Calculated properties

An O atom (bonded to 2 In, 1 Ga and 1 Zn; 2.70 Å from the defect) at an O vacancy holding two H (charge 0; as two H on metals; the missing O was bonded to 3 In; nearest metals In at 2.0 Å, In at 2.4 Å, In at 2.5 Å, In at 2.6 Å and In at 3.1 Å) in amorphous In-Ga-Zn oxide (In:Ga:Zn = 5:1:6) was studied in r2SCAN (remark: such values missed their lab check; a learned potential made the glass; includes a lasting rearrangement of the glass), where its quadrupole coupling C_Q of ¹⁷O equals -2.74 MHz and its field-gradient asymmetry η equals 0.56.